Simulation summary

We ran DFT-r2SCAN on Co4NbSc (F-43m) and found that its formation energy is -0.06 eV atom⁻¹.
We ran SevenNet-l3i5+D3(BJ) (machine-learned potential) on Br2ILa (Cmc2_1) and found that its formation energy is -2.14 eV atom⁻¹.
We ran DFT (LDA) on Mo3NbW (Cmcm) (remark: doubtful: it includes the strain energy of another functional's geometry) and found that its formation energy is -0.07 eV atom⁻¹.
When Mg4SnGe3N8 (P1) is calculated with DFT-r2SCAN, the formation energy is -0.66 eV atom⁻¹.
We ran AM05 on HgSnF6 (R-3) and found that its formation energy is -2.21 eV atom⁻¹.
We ran r2SCAN+D3(BJ)+SOC on Hf2RuCu (Fm-3m) and found that its formation energy is -0.43 eV atom⁻¹.
When OPt3SSe3Te (Cm) is calculated with DFT-PBEsol (remark: doubtful: it includes the strain energy of another functional's geometry), the formation energy is -0.33 eV atom⁻¹.
When Y2PtSi (Amm2) is calculated with rev-vdW-DF2, the formation energy is -1.06 eV atom⁻¹.
When AlTa2Zn (Amm2) is calculated with DFT-PBEsol, the formation energy is -0.12 eV atom⁻¹.
We ran PET-OMat-S (machine-learned potential) on BeHg4SSe4 (R3m) and found that its formation energy is -0.22 eV atom⁻¹.
We ran rev-vdW-DF2 on AlCo4Ti (F-43m) (remark: doubtful: it includes the strain energy of another functional's geometry) and found that its formation energy is -0.32 eV atom⁻¹.
When Cs4Sb2Zn (R-3m) is calculated with DFT-HSE06, the formation energy is -0.52 eV atom⁻¹.
When LiSc8ZnZr2 (I4/mmm) is calculated with vdW-DF-cx (remark: doubtful: it includes the strain energy of another functional's geometry), the formation energy is -0.01 eV atom⁻¹.
We ran DFT-r2SCAN on CdInKMgS2Se2 (C2) and found that its formation energy is -1.08 eV atom⁻¹.
We ran r2SCAN+D3(BJ) on OSZn2 (I-42d) and found that its formation energy is -1.27 eV atom⁻¹.
When NV2W (C2/m) is calculated with r2SCAN+SOC, the formation energy is -0.62 eV atom⁻¹.
When RbBr3 (P-1) is calculated with MS-PBEl (remark: doubtful: it includes the strain energy of another functional's geometry), the formation energy is -0.99 eV atom⁻¹. Measurements on RbBr3 (Pnma) find a formation enthalpy of -100 kcal/mol (298 K).
We ran DFT-PBEsol on BaHNaO (P4/nmm) and found that its formation energy is -1.35 eV atom⁻¹.
When BaMg2P2 (Fddd) is calculated with DFT-r2SCAN, the formation energy is -1.07 eV atom⁻¹.
When Hf2S3Se3Ti (R3) is calculated with DFT-HSE06 (remark: doubtful: it includes the strain energy of another functional's geometry), the formation energy is -1.54 eV atom⁻¹.
When AlGa3PAsSb2 (Pm) is calculated with r2SCAN+D4, the formation energy is -0.31 eV atom⁻¹.
We ran r2SCAN+SOC on Zr2VSi2 (P4/mbm) and found that its formation energy is -0.81 eV atom⁻¹.
We ran PET-OMAD-S (machine-learned potential) on AuMo7 (P4/mmm) and found that its formation energy is 0.15 eV atom⁻¹.
We ran PET-OMAD-S (machine-learned potential) on Be2Pb2SSe3 (P3m1) and found that its formation energy is -0.48 eV atom⁻¹.
We ran DFT-r2SCAN on Co6CuRuAl4 (I4mm) (remark: doubtful: it relaxed to a cell whose proportions differ from the given one's by over 8%) and found that its formation energy is -0.25 eV atom⁻¹.
When C3Si2Zr (Imm2) is calculated with DFT (LDA) (remark: doubtful: it includes the strain energy of another functional's geometry), the formation energy is -0.06 eV atom⁻¹.
When HgO3Pb (R3c) is calculated with TM, the formation energy is -0.73 eV atom⁻¹.
We ran optB86b-vdW on NbNi2Ti3 (P4/mmm) (remark: doubtful: it includes the strain energy of another functional's geometry) and found that its formation energy is -0.23 eV atom⁻¹.
When MoSnTe4 (Cm) is calculated with r2SCAN+rVV10, the formation energy is -0.05 eV atom⁻¹.
We ran BEEF-vdW on Ni6Si4Zr (P-6m2) and found that its formation energy is -0.65 eV atom⁻¹.
When BCl2KMgO3Zn (R3) is calculated with MS-B86bl, the formation energy is -2.06 eV atom⁻¹.
When AlAs2Y (P3m1) is calculated with vdW-DF2, the formation energy is -0.85 eV atom⁻¹.